DFT results

compound  case  theory  remark  ΔE<sub>bulk</sub> of the parent phase relative to the m-phase (P21/c) [meV per cation]
isolated slab with 3 metal-atom layers built from bulk non-polar Pbcn HfO<sub>2</sub> in the (101) orientation  pristine surface, indexed using lattice parameters 4.9, 5.7 and 5.2 Å  r2SCAN on r2SCAN+rVV10 geometries  not checked against measurements  92.7
slab model of the antipolar orthorhombic Pbca ZrO<sub>2</sub> (001) surface (free-standing, 2 cation layers)  pristine surface, indexed using lattice parameters 10.1, 5.3 and 5.1 Å  r2SCAN+rVV10  not checked against measurements  21.0
Pca2_1 Hf<sub>0.5</sub>Zr<sub>0.5</sub>O<sub>2</sub> (101) slab in vacuum (8 cation layers)  P along c, Hf and Zr ordered on alternate planes, 1 NH substituted for as many O per 37 Å² on each face  HSE06 on r2SCAN+rVV10 geometries  not checked against measurements  66.5